Calculated properties

Q: What does a learned potential, Reuss's bound at 300 K, on a structure that the potential relaxed and DFT didn't give for Cu₃ZnP₂ (No. 224)?
A: The bulk modulus in the Reuss approximation at 300 K computed with a machine-learned force field is 109 GPa.

Q: What does r²SCAN give for Cs₂NaAuS₂ (No. 12)?
A: The mass per unit volume is 4.49 g/cm^3, the energy relative to the most stable decomposition products is 88 meV atom⁻¹ and the energy of cohesion is 2.99 eV atom⁻¹.

Task: estimate the r²SCAN result for MnNiAsP (No. 156).
Answer: RMS Fermi velocity vF,rms 5.30 10⁵ m/s

Q: What does r²SCAN give for LiMg₂Pd₅B₂ (No. 127)?
A: The theoretical bandgap is 0.00 eV.

Q: What does r²SCAN give for Li₅AgSi₂ (No. 115)?
A: The V/N is 14.4 Å³/atom.

Q: What does r²SCAN give for RbBiTi₂O₆ (No. 123)?
A: The high-frequency relative permittivity is 4.19.

Task: estimate the r²SCAN result for CaAl₄ (No. 139).
Answer: ρph(300 K) along the best-conducting direction (r2SCAN) 18.42 μΩ-cm

Q: What does r2SCAN+rVV10 give for RbW4S8 (P-1)?
A: The ΔEf is -0.90 eV atom⁻¹.